HSE06 predicts that the (100) surface of monoclinic Ni4ZnAl intermetallic [C2/m, #12] (11.5 Å thick film) has a DOS within ~0.2 eV of EF of 0.463 states/eV per atom.
HSE06 predicts that the (001) surface of tetragonal YCu4 intermetallic [I4/mmm, #139] (8.9 Å thick film) has a DOS within ~0.2 eV of EF of 0.464 states/eV per atom.
sX-LDA gives the (11-20) surface of rhombohedral CsHSe [R3m, #160] (8.4 Å thick film) an E_vac − E_VBM of 4.9 eV.
PBEsol predicts that the (11-20) surface of Hf2ZrTiN4 [P3m1] (7.7 Å film) has a surface energy of 2.8 J m⁻².